According to r2SCAN, Sr$_5$Mg$_{24}$Ge$_{18}$ (space group Cmmm, no. 65) has a theoretical density of 3.58 g/cm³, an energy above the lowest-energy combination of other phases of 30 meV per atom, a cohesive energy of the solid of 2.96 eV atom⁻¹ and a Fermi-level density of states of 0.20 per eV per atom. At the BEEF-vdW level, LiIr$_2$Si (space group Fm-3m, no. 225) shows a theoretical density of 14.10 g/cm³ and a Fermi-level density of states of 0.23 per eV per atom. At the r2SCAN level, Li$_3$Sr$_3$Nd$_3$Mg$_{17}$Zn$_3$ (space group R3m, no. 160) shows a theoretical density of 3.03 g/cm³ and a Fermi-level density of states of 0.599 per eV per atom. At the r2SCAN level, ZnAl (space group R-3m) shows a theoretical density of 5.02 g/cm³, an energy above the lowest-energy combination of other phases of 30 meV per atom, a cohesive energy of the solid of 2.50 eV atom⁻¹ and a Fermi-level density of states of 0.29 per eV per atom. According to r2SCAN, Sc$_3$Cu$_3$Sb$_4$ (space group I-43d, no. 220) has a theoretical density of 6.74 g/cm³, an energy above the lowest-energy combination of other phases of 49 meV per atom and a cohesive energy of the solid of 4.01 eV atom⁻¹. According to r2SCAN, Pa$_4$N$_5$Te$_3$ (space group P4/nmm, no. 129) has a theoretical density of 9.96 g/cm³, an energy above the lowest-energy combination of other phases of -9 meV per atom, a cohesive energy of the solid of 6.42 eV atom⁻¹ and a Fermi-level density of states of 0.27 per eV per atom. According to r²SCAN+rVV10, Zn$_2$InAsTe$_2$ (space group Imm2, no. 44) has a theoretical density of 5.66 g/cm³, an energy above the lowest-energy combination of other phases of 16 meV per atom and a cohesive energy of the solid of 2.81 eV atom⁻¹. At the PBEsol level, Mo$_5$ReSi$_2$ (space group P4mm, no. 99) shows a theoretical density of 10.39 g/cm³, an energy above the lowest-energy combination of other phases of 143 meV per atom and a Fermi-level density of states of 0.60 per eV per atom. At the vdW-DF3-opt2 level, CuAlP$_2$Se$_6$ (space group R3, no. 146) shows a theoretical density of 4.54 g/cm³ and an energy above the lowest-energy combination of other phases of -7 meV per atom. At the r2SCAN level, ScTiN (space group Cmmm, no. 65) shows a theoretical density of 4.27 g/cm³, an energy above the lowest-energy combination of other phases of 106 meV per atom, a cohesive energy of the solid of 5.86 eV atom⁻¹ and a Fermi-level density of states of 0.50 per eV per atom. At the r²SCAN+rVV10 level, CuAu$_2$NbSe$_4$ (space group P-42m, no. 111) shows a theoretical density of 7.14 g/cm³, an energy above the lowest-energy combination of other phases of 61 meV per atom and a cohesive energy of the solid of 4.08 eV atom⁻¹. According to r2SCAN, Ca$_2$Ru$_3$O$_8$ (space group R3m, no. 160) has a theoretical density of 5.19 g/cm³, an energy above the lowest-energy combination of other phases of 42 meV per atom and a cohesive energy of the solid of 5.35 eV atom⁻¹. At the r2SCAN level, Mg$_6$ScZr$_5$N$_{12}$ (space group P2/m, no. 10) shows a theoretical density of 4.95 g/cm³, an energy above the lowest-energy combination of other phases of 46 meV per atom, a cohesive energy of the solid of 5.72 eV atom⁻¹ and a Fermi-level density of states of 0.21 per eV per atom. At the r²SCAN+rVV10 level, Rb$_7$Sc$_6$O$_{12}$ (space group P-62m, no. 189) (no spin) shows a theoretical density of 3.69 g/cm³, a cohesive energy of the solid of 5.45 eV atom⁻¹ and a Fermi-level density of states of 0.054 per eV per atom. At the r²SCAN+rVV10 level, AgBe2Au3O8 (space group P21/m) shows a theoretical density of 8.35 g/cm³, an energy above the lowest-energy combination of other phases of 45 meV per atom and a cohesive energy of the solid of 4.20 eV atom⁻¹. At the r²SCAN+rVV10 level, Mg$_{22}$SnTe$_{24}$ (space group P-42m, no. 111) shows a theoretical density of 3.90 g/cm³, an energy above the lowest-energy combination of other phases of 10 meV per atom and a cohesive energy of the solid of 3.17 eV atom⁻¹. According to r²SCAN+rVV10, Cd$_2$Zn$_2$PSe$_2$Br (space group P-3m1, no. 164) has a theoretical density of 5.59 g/cm³, an energy above the lowest-energy combination of other phases of 120 meV per atom and a cohesive energy of the solid of 2.60 eV atom⁻¹. According to r2SCAN, MgVO$_2$ (space group P2/c, no. 13) has a theoretical density of 4.67 g/cm³, an energy above the lowest-energy combination of other phases of 20 meV per atom and a cohesive energy of the solid of 5.61 eV atom⁻¹. According to r2SCAN, sodium metaantimonite (space group Ccc2, no. 37) has a theoretical density of 4.12 g/cm³ and a cohesive energy of the solid of 3.88 eV atom⁻¹. In the lab, ZnIn2S4 (Fd-3m) shows a density of 4.74 g/cm³ (spinel, prepared at 40 kbar and 670 K, quenched). At the r²SCAN+rVV10 level, cubic zinc thioindate shows a theoretical density of 4.72 g/cm³, an energy above the lowest-energy combination of other phases of -9 meV per atom and a cohesive energy of the solid of 3.59 eV atom⁻¹. According to r2SCAN, Nd$_2$Ti$_3$O$_9$ (space group Cm, no. 8) has a theoretical density of 5.57 g/cm³ and an energy above the lowest-energy combination of other phases of 33 meV per atom. At the r²SCAN+rVV10 level, Na$_2$Li$_7$Mg$_3$Au$_6$In$_3$Sn$_3$ (space group P3m1, no. 156) shows a theoretical density of 7.79 g/cm³, an energy above the lowest-energy combination of other phases of 45 meV per atom, a cohesive energy of the solid of 2.96 eV atom⁻¹ and a Fermi-level density of states of 0.21 per eV per atom. At the r2SCAN level, Cs$_4$Li$_4$Cu$_2$Ga$_2$Se$_5$S$_3$ (space group C2, no. 5) shows a theoretical density of 4.36 g/cm³, an energy above the lowest-energy combination of other phases of 30 meV per atom and a cohesive energy of the solid of 3.39 eV atom⁻¹. According to r²SCAN+rVV10, LiHf$_2$S$_4$ (space group Fd-3m, no. 227) has a theoretical density of 5.72 g/cm³, an energy above the lowest-energy combination of other phases of 9 meV per atom, a cohesive energy of the solid of 5.67 eV atom⁻¹ and a Fermi-level density of states of 0.48 per eV per atom.